Calculated properties

tetragonal InSe2Tl / QSGW with the vertex / Eg (QSGW with vertex corrections): 1.67 eV / lowest direct QP bandgap (QSGW incl. vertex correction): 1.67 eV; vs observed: band gap = 1.21 eV (single crystal, indirect), smallest direct gap = 1.36 eV (TlSe type, single crystal, forbidden direct transition, extrapolated to zero pressure, optical absorption)